crystal  case  functional  remark  result
beta-Ga2O3  complex formed by the Ga vacancy and F at the O position, with the Ga site 4-coordinated by O (⟨d⟩ = 1.84 Å) and the O site 3-coordinated by Ga (⟨d⟩ = 1.91 Å), net spin moment 2 μ_B at q = 0, 1 μ_B at q = -1  HISS + one-dimensional multiphonon theory with HSE06 coupling  the host also self-traps holes; from an extrapolated curve; near or past the s-wave limit, so it only shows fast capture; such values missed their lab check badly, and real capture can be far faster  hole-capture cross section of the -1 charge state at room temperature, direct multiphonon process 4.6e-14 cm²
anatase (TiO2)  Y at the Ti position, M_tot = 1 μ_B at q = 0, M_tot = 0 μ_B at q = -1  DD-r2SCAN + one-dimensional multiphonon theory with HSE06 coupling  the same atoms are lower as another defect; other routes probably dominate; such values missed their lab check badly, and real capture can be far faster  direct multiphonon electron capture cross-section at room temperature, charge state 0 3.3e-22 cm²